DFT results

LAK on r²SCAN+rVV10 geometries run on Re-doped 2H-WSe2 (P63/mmc, 12.5% of W sites substituted, 2.0×10²¹ cm⁻³), bulk layered crystal, periodic array of neutral dopants, at the undoped r2SCAN+rVV10 lattice, site symmetry mm2, no spin-orbit coupling (remark: not checked against measurements; another form is close in energy, and other methods may prefer it; its carriers are neither clearly free nor bound) finished: change in VBM energy due to doping, with the host atom cores as reference = -0.114 eV, fraction of spectral weight preserved at the valence band edge = 93 %, Re contribution to the valence band maximum = 8.0 %, VBM spin splitting (minority − majority) = 0.074 eV
LAK on r²SCAN geometries run on BP (space group F-43m) doped with Ge to 2.7×10²¹ cm⁻³ (6.25% substitution of P), periodic array of neutral dopants, at the undoped r2SCAN lattice, no spin-orbit coupling (remark: not checked against measurements) finished: change in VBM energy due to doping, with the host atom cores as reference = 0.333 eV, fraction of spectral weight preserved at the valence band edge = 89 %, Ge contribution to the valence band maximum = 8.5 %, conduction-band shift ΔE_c relative to the undoped crystal, aligned at the host cores = 0.153 eV, unfolded spectral weight of the conduction band minimum = 98 %, Ge character of the CBM = 2.4 %
r²SCAN on r²SCAN+rVV10 geometries run on 2H-MoSe2:F (P63/mmc, [F] = 6.7×10²⁰ cm⁻³, 2.08% of Se sites), bulk layered crystal, periodic array of neutral dopants, at the undoped r2SCAN+rVV10 lattice, site symmetry m, no spin-orbit coupling (remark: not checked against measurements; another form is close in energy, and other methods may prefer it) finished: change in VBM energy due to doping, with the host atom cores as reference = -0.007 eV, fraction of spectral weight preserved at the valence band edge = 98 %, F contribution to the valence band maximum = 0.2 %, VBM spin splitting (minority − majority) = 0.016 eV, conduction-band shift ΔE_c relative to the undoped crystal, aligned at the host cores = 0.000 eV, unfolded spectral weight of the conduction band minimum = 86 %
TASK on r²SCAN geometries run on AlN (P63mc) with Se on 2.78% of the N sites (1.3×10²¹ cm⁻³), periodic array of neutral dopants, at the undoped r2SCAN lattice, site symmetry m, no spin-orbit coupling (remark: not checked against measurements) finished: change in VBM energy due to doping, with the host atom cores as reference = 0.033 eV, fraction of spectral weight preserved at the valence band edge = 89 %, Se contribution to the valence band maximum = 8.3 %, VBM spin splitting (minority − majority) = 0.013 eV, conduction-band shift ΔE_c relative to the undoped crystal, aligned at the host cores = -0.023 eV, unfolded spectral weight of the conduction band minimum = 75 %